DFT results

Crystal	Symmetry	Theory	Result
monoclinic As1 Sb3 Ta5	Cm, No. 8	DFT-PBEsol	mean separation ⟨d⟩ between arsenic and its 6 closest neighbors 2.680 angstrom; mean separation ⟨d⟩ between antimony and its 6 closest neighbors 2.849 angstrom
orthorhombic As2 Sb1 Y3	Immm, No. 71	DFT-PBE	mean separation ⟨d⟩ between arsenic and its 6 closest neighbors 2.948 angstrom